Formula & Theory & Remark & Segregation energy relative to the most stable site in bulk Au (negative = favourable) [eV] \\
\hline
Cr grain boundary diffusion along the Σ9 (221)[1-10] symmetric tilt boundary in fcc Au & RPBE & the same calculation in r2SCAN missed its lab check & 0.00 \\